With vdW-DF-C09, we obtain for rhombohedral LaFeO3 in R-3c (+2.4% biaxial strain in the (0001) plane, other dimensions held) a magnetic moment per atom of 0.77 μB per atom. When unstrained LaFeO3 (orthorhombic perovskite, Pnma) is measured, the saturation moment per atom is 0.0088 μB (single crystal, in a saturating field, weak ferromagnetic moment of canted antiferromagnet).